First-principles data

Q: What does PBE+D3(BJ) give for WMoS3Se (Cm) (+3% biaxial strain in the (100) plane)?
A: The a-axis lattice constant is 24.05 Å, the unit-cell parameter b is 3.282 Å, the c-axis lattice parameter is 5.685 Å, the ρ is 6.754 g cm⁻³, the average distance from each atom to its closest neighbor is 2.443 Å and the shortest W–X distance (X in the first shell) is 2.412 Å.

Task: estimate the revPBE result for PbCdS2 (R3m) (remark: doubtful: it includes the strain energy of another functional's geometry).
Answer: E_f -0.50 eV atom⁻¹

Task: estimate the revPBE+D3(BJ) result for ZnLu2O4 (I4/mmm).
Answer: calculated VBM–CBM gap 0.75 eV

Task: estimate the PBEsol result for MgZn2O3 (C2/m) (+1.6% uniaxial strain along [100], other dimensions held).
Answer: average distance from each atom to its closest neighbor 2.121 Å, shortest Mg–X distance (X in the first shell) 2.111 Å and maximum distance from Mg to its first-shell neighbors 2.125 Å

Task: estimate the PET-OMat-S (machine-learned potential) result for PtHg2 (Fm-3m).
Answer: minimum optical phonon frequency ω_min at the Γ point (imaginary modes negative) 79.93 cm-1

Q: What does PET-MAD-S 1.6 (machine-learned potential) give for Ta3SbO10 (Pmm2)?
A: The minimum optical phonon frequency ω_min at the Γ point (imaginary modes negative) is -43.54 cm-1.

Q: What does vdW-DF-cx give for BaGa2H2 (P-3m1) (-3% uniaxial strain along [0001])?
A: The electronic density of states near the Fermi level (within about 0.2 eV) is 0.038 states/eV per atom, the E_strain is 2.611 meV atom⁻¹ and the uniaxial stress (+ tensile, − compressive) is -1.651 GPa.

Q: What does MACE-MPA-0 (machine-learned potential) give for ZnSnPBi (Pmm2) (remark: without LO-TO splitting)?
A: The ω_max(Γ) is 287 cm-1.